Calculated properties

Within r2SCAN+rVV10, In(001) grown on NbSe3(001) is found to have a work of separation of 0.662 J/m2 and a d_min (film–substrate) of 2.72 Å. Cu2CdGeSe4(001) grown on LiI(100) was studied in r2SCAN+rVV10, where its work of separation equals 0.420 J/m2, its d_min (film–substrate) equals 2.70 Å and its interface dipole potential step ΔV equals 0.570 eV. Within r2SCAN+rVV10, Pb2O3(10-1) grown on BaSnO3(110) is found to have a work of separation of 1.64 J/m2, a d_min (film–substrate) of 2.14 Å and an interface dipole potential step ΔV of -0.369 eV. Within r2SCAN+rVV10, Fd-3m HfW2(110) on Fm-3m Ag(111) is found to have a work of separation of 3.06 J/m2, a d_min (film–substrate) of 2.79 Å and a ΔΦ (film relative to the substrate) of -0.283 eV. Within r2SCAN+rVV10, YB2(11-20) grown on Nb5Se4(110), lattice match 4 is found to have a work of separation of 1.97 J/m2, a d_min (film–substrate) of 2.18 Å and a ΔΦ (film relative to the substrate) of -0.708 eV. Within r2SCAN+rVV10, YNiSb(100) grown on MgO(100) is found to have a work of separation of 0.804 J/m2, a d_min (film–substrate) of 1.99 Å and an interface dipole potential step ΔV of 1.38 eV. Within r2SCAN+rVV10, WN(0001) grown on Nb3Pt(110), lattice match 3 is found to have a work of separation of 5.90 J/m2, a d_min (film–substrate) of 2.62 Å and a ΔΦ (film relative to the substrate) of 1.25 eV. F-43m NiMnSb(111) on P63/mmc Sc2O2S(0001) was studied in r2SCAN+rVV10 (remark: this method failed a lab check: work of separation), where its work of separation equals 0.995 J/m2.